Computed values

| Crystal | Space group | Theory | Result |
|---|---|---|---|
| ZrTaNb4 | C2/m | r2SCAN | C$_{46}$ -5.6 GPa |
| SRO214 | I4$_1$/acd | r2SCAN | DOS at the Fermi level 0.21 per eV per atom |
| Na$_2$In$_3$GaBr$_6$ | C2/m | r2SCAN + spin-orbit coupling | valence-band spin-splitting energy 0.00 meV; coefficient α of the SOC-induced valence-band spin splitting 0.00 eV Å; conduction-band spin splitting Δ$_c$ 0.00 meV; coefficient α of the linear-in-k spin splitting in the conduction band 0.00 eV Å |
| V$_2$NiIr$_9$ | P4/mmm | r2SCAN | largest magnetic moment from the spin density integrated over an atomic sphere 0.51 μB |
| Rb2CePd3F12 | R-3m | r2SCAN + spin-orbit coupling | r2SCAN-calculated gap including spin-orbit effects 1.25 eV |
| Ag$_2$Au | C2/m | r2SCAN | unscreened intraband plasma energy 8.10 eV; lowest unscreened intraband plasma energy over electric-field directions 7.65 eV; Q$_{LSP}$ (−ε′/ε″) at 633 nm 4.2; solar absorptance of an opaque sample 15 %; visible light transmission (VLT) through a 10 nm film 55 %; width of the hyperbolic region 0.00 eV |
| Ca2PbGeCl8 | P2/m | r2SCAN+rVV10 | electric field gradient (EFG) V$_{zz}$ at germanium nuclei 1.27 ×10²¹ V/m²; η$_Q$(Ge) 0.54; modulus of the germanium nuclear quadrupole coupling e²Qq/h 6.02 MHz; frequency of the uppermost Ge NQR line 0.980 MHz |
| ZrNiRh$_2$ | P4/mmm | r2SCAN | position of the reflectivity dip 690 nm; reflectance at the dip minimum 46 % |
| AgCu2NbSe4 | P-42m | r2SCAN+rVV10 | bandgap pressure coefficient α$_P$ -21.2 meV/GPa; calculated band gap volume deformation potential 0.74 eV; calculated hydrostatic deformation potential of the lowest direct gap (dE/d ln V) 0.97 eV; bulk modulus (K) 35.1 GPa |
| C$_{15}$H$_{12}$Br$_2$N$_2$ | P$\bar{1}$ | r2SCAN+rVV10 | ΔE$_{hull}$ 298 meV/atom; E$_{coh}$ 5.01 eV/atom; density ρ 1.91 g/cm3 |
| Sc5Ga2Ge | I4/mcm | r2SCAN | 4s orbital population per Ge atom (occupied states) 1.5; occupied Ge 4s band centre relative to E$_F$ -8.67 eV; 4p orbital population per Ge atom (occupied states) 3.5; occupied Ge 4p band centre relative to E$_F$ -2.49 eV |
| MgInIO$_6$ | P$\bar{3}$1c | r2SCAN | CBM effective mass 0.38 m_e |
| Sr$_3$Au$_4$In$_2$Ga$_2$ | P$\bar{3}$m1 | r2SCAN | Re(ε) at 633 nm -8.8; imaginary part of the dielectric function at 633 nm 14 |
| strontium hexagallate | P6$_3$mc | r2SCAN | electric field gradient (EFG) V$_{zz}$ at strontium nuclei -2.74 ×10²¹ V/m²; η$_Q$(Sr) 0.00; modulus of the strontium nuclear quadrupole coupling e²Qq/h 20.2 MHz; frequency of the uppermost Sr NQR line 3.36 MHz |
| SnHgAg2Te2S2 | #42 | HSE06 | calculated smallest direct band-gap energy E$_g$,dir 0.31 eV; calculated band gap including spin-orbit coupling 0.26 eV; calculated minimum direct band gap with spin-orbit coupling 0.26 eV |
| Pd$_3$Cu$_3$B | Fd$\bar{3}$m | r2SCAN | shortest Pd–B distance 2.13 Å; nearest-neighbour spacing d(Cu–Cu) 2.40 Å |